Computed values

- V [Im3̄m, #229], diffusion of interstitial F, p(F₂) = 1 bar, dilute-solution approximation, compound formation neglected: r²SCAN+rVV10 + harmonic transition-state theory on rescaled r²SCAN geometries and vibrations (remark: not checked against measurements; run without spin, though r2SCAN would give the crystal moments; beyond the dilute limit, so only a formal value) log10 permeability in atoms/(m·s) at 100 °C 42.8, log10 permeability in atoms/(m·s) at 400 °C 31.7, log10 permeability in atoms/(m·s) at 800 °C 26.6
- Mo [Im3̄m, #229], substitutional-interstitial Mn-C pair (Mn on the Mo site), supercell with 108 lattice sites: RPBE on rescaled r²SCAN geometries (remark: not checked against measurements; the functionals find different magnetic states; the interaction reaches far, so further shells and periodic images may matter; only an order of magnitude, with no vibrational entropy) log₁₀ K_eq for the pairing reaction X + Y ⇌ XY at 100 °C (dilute limit, concentrations normalized per host atom) 11.0, log₁₀ K_eq for the pairing reaction X + Y ⇌ XY at 400 °C (dilute limit, concentrations normalized per host atom) 6.2
- amorphous InGaZnO_x (In/Ga/Zn molar ratio 1/4/1), O atom (bonded to 2 In and 2 Ga; 3.77 Å from the defect) at interstitial H (charge +1; as a hydroxyl; nearest metals Zn at 2.4 Å, Ga at 2.6 Å, In at 2.7 Å, Ga at 2.9 Å and Ga at 3.3 Å): r2SCAN (remark: such values missed their lab check; a learned potential made the glass) nuclear quadrupole coupling constant C_Q of ¹⁷O -1.54 MHz, electric-field-gradient (EFG) asymmetry η 0.11
- cubic diamond (C), defect pair of substitutional Si and a single vacancy (Si_{C}–Vac_{C}), charge 0, spin 1, about D3d symmetry, nucleus: Si with 6 C at 1.98 to 1.99 Å, part of the defect, 1.98 Å from the atom with the most spin: r²SCAN on HSE06 geometries (remark: the isotropic part lacks core polarization) ²⁹Si isotropic hyperfine coupling constant 75.2 MHz, silicon-29 dipolar hyperfine coupling constant (A∥ − A_iso)/2 -1.19 MHz
- reaction Al(EtCp)I2* → AlI2* + (EtCp)* on Al-terminated Ni2Al3(10-11): RPBE//rev-vdW-DF2 (remark: an adsorbate's ring lies on the surface, and has nearly left its metal) activation energy (E_a) relative to the adsorbed reactant state 0.63 eV
- anatase (TiO₂), diffusion of interstitial Cr, path: the lowest for long-range travel, charge +3: HSE06 (remark: a rival form or path lies close; the supercell may bias an open shell's anisotropy; not checked against measurements) ∂E_m/∂ε_biax in the (001) plane, tensile strain positive 57 meV/%, smallest signed change in migration barrier per unit tensile strain over all orientations, uniaxial stress along [100] -46 meV/%, (∂E_m/∂ε)_max over orientations, uniaxial stress along [100], tension positive 91 meV/%
- breaking of the V-O bond in a cluster model of V₂O₅, VO(OH)₂-OVO(OH)₂, on reaction with HF in the aqueous phase, 3 additional explicit waters, etchant concentration 1 mol L⁻¹, via initial coordination of the entering ligand to the metal, not the lowest route located: PBE0-D3(BJ)/SMD//B3LYP-D4 (remark: this method missed its lab check; the metal has fewer neighbors than in many solids, so may react far more easily than its film; the metal may hold too few waters; ωB97M-V's barriers on metals are below measured ones; forms with a further bridge, which can be much lower, were left out) ΔG‡(25 °C, largest rise from reactants or any earlier minimum) 63.4 kJ mol⁻¹
- amorphous Ga2O3, O atom (neighbours Ga at 1.85 Å (which has 4 O), Ga at 1.88 Å (3 O), Ga at 1.90 Å (5 O); 5.4 Å from the defect) at an O vacancy holding one H (charge 0; as H on metal; the missing O was bonded to 3 Ga; nearest metals Ga at 2.0 Å, Ga at 2.1 Å, Ga at 2.1 Å, Ga at 3.0 Å and Ga at 3.2 Å): LAK on r²SCAN geometries (remark: a learned potential made the glass; this form is never the stable one in HSE06) l = 0 component of the spin population in the atom's PAW augmentation sphere 0.005 electrons, p-orbital spin population in the atom's PAW sphere 0.050 electrons
- zinc oxide (ZnO), defect pair of Li incorporated on the Zn sublattice and N incorporated on the O sublattice (Li_{Zn}–N_{O}), charge -1, spin 1/2, about C3v symmetry, nucleus: Li with 3 O at 1.92 Å and 1 N at 2.32 Å, part of the defect, 2.32 Å from the atom with the most spin: HSE06 ⁷Li isotropic hyperfine coupling constant 7.81 MHz, ⁷Li dipolar hyperfine coupling T (A∥ = a_iso + 2T) 3.43 MHz, nuclear quadrupole coupling constant of lithium-7 -0.28 MHz, EFG asymmetry (V_xx − V_yy)/V_zz 0.00, Voronoi spin population of the atom 0.040 electrons, local s-channel spin population (PAW-sphere projection) 0.001 electrons
- ruthenium silicide (RuSi) [Pm3̄m, #221], W in solid solution, rich limits from the elemental reference phases or the onset of spontaneous vacancy formation, neglecting secondary compound phases: PBEsol on r²SCAN geometries (remark: not checked against measurements) Q_int (equilibrium, Ru-rich, from the most stable site) 8.85 eV, Q_int (equilibrium, Si-rich, from the most stable site) 9.77 eV
- gallium nitride (GaN), defect pair of F incorporated on the N sublattice and Fe incorporated on the Ga sublattice (F_{N}–Fe_{Ga}), charge state +2, Cs symmetry: RPBE at r²SCAN's lattice F–Fe bond length at the defect (72-site supercell, single k-point) 2.146 Å
- I-doped InGaZnO₄ (R3m, 2.78% of O sites substituted, 1.4×10²¹ cm⁻³), separate Ga and Zn layers, neutral dopants (periodic supercell), site neighbored by 1 Ga and 3 Zn, pristine r2SCAN lattice, spin-orbit coupling excluded: HSE06 on r²SCAN geometries (remark: this method missed its lab check) calculated change in E_g on adding as many electrons to the undoped host in jellium -0.130 eV, upward shift of the absorption onset energy (pristine host, same electron density, uniform neutralising background) 1.257 eV, Drude effective mass of the pure host with as many conduction electrons on a homogeneous positive background 0.443 m_0, unscreened plasma energy ħω_p of the undoped host at the same electron density in jellium 2.06 eV
- the reaction Al(Me-amd)(CH3)* → Al(Me-amd)* + CH3* on Al/Ru-terminated RuAl(110), Me-amd: N,N'-dimethylacetamidinate: harmonic transition-state theory on r²SCAN+rVV10//rev-vdW-DF2 (remark: the same calculation in rev-vdW-DF2 missed its lab check on barriers; the slab's lower magnetic state isn't used) 200 °C forward rate constant, log10(k/s⁻¹) 12.0, 300 °C forward rate constant, log10(k/s⁻¹) 12.2, 400 °C forward rate constant, log10(k/s⁻¹) 12.3, log10 of the reverse rate constant in s⁻¹ at 300 °C, per site at unit coverages 11.0
- β-Si₃N₄, defect pair of Al incorporated on the Si sublattice and a vacant N site (Al_{Si}–Vac_{N}), N site with 3 Si ligands, mean bond length 1.73 Å, net spin moment 1 μB when the charge is +1 and 0 μB when it is 0: HISS (remark: one charge is never the lowest (negative U); such values missed their lab check) relaxation energy in charge state +1, from the equilibrium geometry of charge state 0 1.51 eV, Huang–Rhys factor S for relaxation in charge state +1 from the geometry of charge state 0 44, ħΩ (charge +1, +1/0 configuration coordinate) 31 meV, relaxation energy in charge state 0, from the equilibrium geometry of charge state +1 1.88 eV, Huang–Rhys factor S for relaxation in charge state 0 from the geometry of charge state +1 41, ħΩ (charge 0, +1/0 configuration coordinate) 43 meV
- amorphous InGaZnO_x (In/Ga/Zn molar ratio 2/1/3), Zn atom (neighbours O at 1.91, 1.96, 2.02 and 2.11 Å; nearest metal Zn at 2.77 Å; 2.35 Å from the defect) at interstitial H (charge +1; as a hydroxyl; nearest metals Zn at 2.2 Å, Zn at 2.4 Å, Zn at 2.4 Å, Zn at 2.5 Å and Zn at 3.2 Å): r2SCAN (remark: not checked against measurements; a learned potential made the glass; includes a lasting rearrangement of the glass; without the cell's charged background, about 0.2 eV higher per unit of positive charge; with the core hole its sign may differ) initial-state ΔBE(Zn 1s) vs. the Zn mean in the defect-free film 0.53 eV, initial-state Zn 1s core-level shift (CLS) from the same atom's binding energy in the pristine structure 0.31 eV
- one F atom replacing one O atom in amorphous Ga-Zn oxide (Ga:Zn atomic ratio 1:5), on a fourfold-coordinated O site with Zn neighbors at 1.93, 1.95, 1.95 and 2.02 Å in the defect-free host: r2SCAN (remark: a learned potential made the glass; not checked against measurements; one site in one model) O-vacancy filling reaction energy vs. ½F₂ (q_empty = +2, q_filled = +1, E_F at CBM, favorable below zero) -5.37 eV
- α-quartz SiO₂, defect pair of P incorporated on the Si sublattice and an interstitial H atom (P_{Si}–Hᵢ), total magnetization (μB): 1 for q = -1, 0 for q = -2, metastable minimum for q = -1: r2SCAN (remark: one charge is never the lowest (negative U); the pair isn't bound at some charges; this method missed its lab check) double acceptor level (-/2-) above E_v 4.07 eV, double acceptor level (-/2-) below E_c 2.54 eV
- interstitial oxygen close to the interface of SiO₂ with the (112̄0) face of 4H-SiC, 3.5 Å from interface 1 on the a-SiO₂ side, q = +1: 1 O + 1 Si neighbours, q = -2: 2 Si neighbours: HISS (remark: one site in one model; one charge is only metastable; not converged with the cell's size; the same calculation in HSE06 missed its lab check) thermodynamic charge-state transition energy (+1/0) measured from the valence band top of 4H-SiC -0.72 eV
- adsorbate-free Ir(111), C atom (in C8H20N2Si; bonded to N and 3 C; C-N 1.49 Å, C-C 1.53 Å) of reacted SiH2(NHtBu)2 (split into C8H20N2Si (on Ir) and 2 × H (on Ir)), adsorbed at an areal density of 0.63/nm²: r²SCAN on r²SCAN+rVV10 geometries (remark: other products may be lower; a charge-transfer final state, so the main line may lie higher) Bader charge of C with the core hole (hole charge included) -0.69 e, Bader electron gain ΔN of the adsorbate in response to core ionization (overestimates the transferred charge) 0.51
- the gas-phase addition WO2Cl2 + SiH3N(CH3)2 → WO(N(CH3)2)(SiH3O)Cl2: transition-state theory with Eckart tunneling on CCSD(T)//ωB97X-D3(BJ) (remark: not checked against measurements; overstated, as the saddle lies below the reactants; may be far slower at low pressure; its basis overbinds saddles with such heavy atoms, so the barrier is probably too low) base-10 logarithm of the limiting high-pressure rate constant k_∞ in cm³ molecule⁻¹ s⁻¹ at 100 °C -14.9, base-10 logarithm of the limiting high-pressure rate constant k_∞ in cm³ molecule⁻¹ s⁻¹ at 200 °C -15.2, base-10 logarithm of the limiting high-pressure rate constant k_∞ in cm³ molecule⁻¹ s⁻¹ at 300 °C -15.4, base-10 logarithm of the limiting high-pressure rate constant k_∞ in cm³ molecule⁻¹ s⁻¹ at 400 °C -15.5
- F out-diffusion at the Si/Ti-terminated (131) face of C54-type TiSi₂, axes a < b < c, the most weakly bound atom of an adsorbed layer of 5.4 F atoms/nm² (4 per cell), with the others left on the surface, from its most stable site 2.15 to 4.3 Å deep to that up to 2.15 Å deep: r²SCAN+rVV10 on rescaled rev-vdW-DF2 geometries (remark: not checked against measurements; metastable, as a structure with a displaced host atom lies lower; the saddle leads to a state with a displaced host atom) ZPE-uncorrected overall barrier 1.36 eV
- reaction RhCp(CO)2* → RhCp(CO)* + CO* on Rh(100): harmonic transition-state theory on RPBE//rev-vdW-DF2 (remark: an adsorbate's ring lies on the surface, and has nearly left its metal) 200 °C forward rate constant, log10(k/s⁻¹) 11.4, 300 °C forward rate constant, log10(k/s⁻¹) 11.7, 400 °C forward rate constant, log10(k/s⁻¹) 11.9
- rearranged form of fluorinated α-Al2O3(1-102), with terminal F and bridging F, after replacing 1.6 O per nm² by 2 F each, 1.22 nm² surface cell: r²SCAN+rVV10 (remark: a rebuilt layer, which a real surface needn't reach) mean net atomic charge (Bader) of added F with 1 Al neighbors -0.86 e, mean length of the F-Al bonds formed by added F with Al coordination number 1 1.631 Å
- W(110) with one threefold-site O atom per two top-layer W atoms (2×1 periodicity), C atom (in C6H18N3Ti; bonded to 3 H and N; one of 6 alike) of the adsorbed product of the step Ti(NMe2)4 → Ti(NMe2)3* + NMe2*, adsorbed at an areal density of 0.88/nm²: RPBE ΔSCF on r²SCAN+rVV10 geometries (remark: not checked against measurements; the product may have lower forms) core-level C 1s binding-energy shift (relative to C bonded to 3 H and N in gaseous Ti(NMe2)4, a mean over 8 such atoms, after adding the adsorbate-free surface's work function) -0.67 eV